Within r²SCAN+rVV10, the R-3m AgScO₂(0001)/I-42d CuGaSe₂(101) interface is found to have an interfacial work of separation of 1.44 J m⁻², a minimum atom–atom distance between film and substrate of 1.81 Å and an interface dipole Δ of -1.42 eV.
the I4/mmm Ba₂ZnN₂(001)/Fdd2 Ba₃P₄(010) interface was studied in r²SCAN+rVV10, where its interfacial work of separation equals 0.653 J m⁻², its minimum atom–atom distance between film and substrate equals 2.50 Å and its interface dipole Δ equals -0.308 eV.
Fm-3m RbBr(110) on Fd-3m Si(110), fit 3 was studied in r²SCAN+rVV10, where its interfacial work of separation equals 0.318 J m⁻², its minimum atom–atom distance between film and substrate equals 2.40 Å and its interface dipole Δ equals -2.33 eV.
Within r²SCAN+rVV10, the I4/mmm Ca₄As₂O(001)/Fd-3m Si(110) interface, coincidence cell 2 is found to have an interfacial work of separation of 1.07 J m⁻², a minimum atom–atom distance between film and substrate of 2.44 Å and an interface dipole Δ of -2.47 eV.
Fm-3m Pb(100) on Fm-3m ZrN(100) was studied in r²SCAN+rVV10, where its interfacial work of separation equals 1.12 J m⁻², its minimum atom–atom distance between film and substrate equals 2.54 Å and its work function difference (Pb minus ZrN) equals 1.71 eV.
P63/mmc Re(0001) on Pnma BaCu2Se2(001) was studied in r²SCAN+rVV10 (remark: this method failed a lab check: work of separation), where its interfacial work of separation equals 2.65 J m⁻².
the Pm-3m AuZn(110)/F-43m CdTe(110) interface was studied in r²SCAN+rVV10 (remark: this method failed a lab check: work of separation), where its interfacial work of separation equals 0.968 J m⁻².
Within r²SCAN+rVV10, the Fm-3m Co₂FeSi(110)/P4/mbm Nb₃Si₂(110) interface is found to have an interfacial work of separation of 4.06 J m⁻², a minimum atom–atom distance between film and substrate of 2.25 Å and a work function difference (Co₂FeSi minus Nb₃Si₂) of 0.328 eV.
the Fm-3m Al(100)/P2₁/m ZrTe₃(001) interface was studied in r²SCAN+rVV10, where its interfacial work of separation equals 0.610 J m⁻², its minimum atom–atom distance between film and substrate equals 2.95 Å and its work function difference (Al minus ZrTe₃) equals -0.684 eV.
Within r²SCAN+rVV10, the P2₁/c NdS₂(100)/Fddd Ag₂SeO₄(011) interface is found to have an interfacial work of separation of 0.969 J m⁻², a minimum atom–atom distance between film and substrate of 2.38 Å and an interface dipole Δ of 0.464 eV.
Within r²SCAN+rVV10, the P3₂21 SiO₂(10-10)/P-3m1 Pr₂O₃(01-11) interface is found to have an interfacial work of separation of 2.86 J m⁻², a minimum atom–atom distance between film and substrate of 1.58 Å and an interface dipole Δ of 2.30 eV.
Within r²SCAN+rVV10, P63/mmc Ti2AlN(0001) on Fm-3m SnF3(100), fit 2 (remark: this method failed a lab check: work of separation) is found to have an interfacial work of separation of 4.03 J m⁻².